Calculated properties

Formula & System & Functional & Result \\
\hline
first transition state in the aqueous cleavage of the Si-Ge bond of SiH(OH)2-GeH3 (a cluster model of SiGe) by F⁻ with NH4⁺ & 3 further explicit waters, etchant at 1 mol/L, its parts already together, associative path; at this point: Si-F forms & B3LYP-D4/C-PCM & distance between the central Si and the leaving Ge 2.391 angstrom; imag. freq. (abs. value) 78 1/cm; incipient Si–F bond length 2.230 angstrom; angle between the forming bond and the leaving-group bond 81 ° \\
the first transition state in the aqueous cleavage of the Si-Ge bond of Si(GeH3)(SiH3)(OH)-GeH3 (a cluster model of SiGe) by HF & 3 further explicit waters, etchant at 1 mol/L, associative path; at this point: Si-F forms and 2 H transfers & B3LYP-D4/C-PCM & distance between the central Si and the leaving Ge 2.404 angstrom; imag. freq. (abs. value) 242 1/cm; incipient Si–F bond length 1.912 angstrom; angle between the forming bond and the leaving-group bond 90 ° \\
first transition state in the aqueous oxidation of the Si-Ge bond of SiF3-Ge(GeH3)3 (a cluster model of SiGe) by peracetic acid & 3 further explicit waters, etchant at 1 mol/L, multistep oxidation; at this point: Si-O forms and H transfer & B3LYP-D4/C-PCM & distance between the central Si and the leaving Ge 2.379 angstrom; imag. freq. (abs. value) 315 1/cm; incipient Si–O bond length 2.090 angstrom; angle between the forming bond and the leaving-group bond 90 ° \\
first transition state for cleavage of the Si–Ge bond in the SiGe cluster model SiH$_2$(OH)-GeH$_3$ by NH$_2$O⁻ in aqueous solution & 3 further explicit waters, etchant at 1 mol/L, associative path; at this point: Si-O forms and H transfer & B3LYP-D4/C-PCM & distance between the central Si and the leaving Ge 2.388 angstrom; imag. freq. (abs. value) 100 1/cm; incipient Si–O bond length 2.417 angstrom; angle between the forming bond and the leaving-group bond 79 ° \\